Calculated properties

At the r2SCAN ΔSCF on r2SCAN+rVV10 geometries level, a surface Ge atom (bonded to 2 Si and Ge, and to C of the adsorbate; 0.5 Å below the adsorbate-free surface's top heavy atom) beside intact adsorbed hexafluorobutadiene on Si0.5Ge0.5(100)-p(2×2) (clean, asymmetric-dimer model) (adsorbed at a surface density of 0.82 × 10¹⁴ per cm²) (remark: its lab check passed, but had no case like this; one random arrangement of the alloy; a 3p hole stands in for the 3d one) shows a Ge 3d5/2 binding energy (referenced to the vacuum level of the adsorbate-free surface, calibrated to one measured line) of 34.25 eV, a ΔEB(Ge 3d5/2) relative to the substrate line of 0.33 eV, a Ge 3d5/2 initial-state shift vs. the substrate line of 0.18 eV and a core-hole screening contribution to the Ge 3d5/2 BE shift relative to the substrate signal of 0.15 eV.

According to r2SCAN ΔSCF on r2SCAN+rVV10 geometries, a surface Ge atom (bonded to 3 Ge, and to O of the adsorbate; 0.7 Å below the adsorbate-free surface's top heavy atom) beside intact adsorbed CF3COOH on pristine p(2×2)-reconstructed Ge(100) with buckled dimers (adsorbed at a surface density of 0.78 × 10¹⁴ per cm²) (remark: a 3p hole stands in for the 3d one) has a Ge 3d5/2 binding energy (referenced to the vacuum level of the adsorbate-free surface, calibrated to one measured line) of 34.02 eV, a ΔEB(Ge 3d5/2) relative to the substrate line of 0.22 eV, a Ge 3d5/2 initial-state shift vs. the substrate line of 0.02 eV and a core-hole screening contribution to the Ge 3d5/2 BE shift relative to the substrate signal of 0.20 eV.

According to r2SCAN ΔSCF on r2SCAN+rVV10 geometries, a Ge atom (in GeH3; bonded to 3 H, and to N of the surface) of reacted GeH4 (split into GeH3 (on N and Si) and H (on Si)) on bare (0001)-oriented β-Si3N4 surface (adsorbed at a surface density of 0.67 × 10¹⁴ per cm²) (remark: its lab check passed, but had no case like this; the surface is metastable, as it has a lower form; a 3p hole stands in for the 3d one; other products may be lower) has a Ge 3d5/2 binding energy (referenced to the vacuum level of the adsorbate-free surface, calibrated to one measured line) of 37.27 eV.

At the r2SCAN ΔSCF on r2SCAN+rVV10 geometries level, a Ge atom (in C10H28GeO2SbSi2; bonded to 2 O and Sb, and to O of the surface) of the adsorbed product of the step O-Ge(OEt)3* + Sb(SiMe3)3 → O-Ge(OEt)2(Sb(SiMe3)2)* + SiMe3(OEt) (earlier: Ge(OEt)4 binds at O-H and loses OEt as EtOH) on (101) surface of α-cristobalite SiO2 with a single-silanol density of 4.9 nm⁻² (adsorbed at a surface density of 0.61 × 10¹⁴ per cm²) (remark: its lab check passed, but had no case like this; a 3p hole stands in for the 3d one; the product may have lower forms; less sure, as electrons probably drifted into a level that the hole pulls down) shows a Ge 3d5/2 binding energy (referenced to the vacuum level of the adsorbate-free surface, calibrated to one measured line) of 36.94 eV.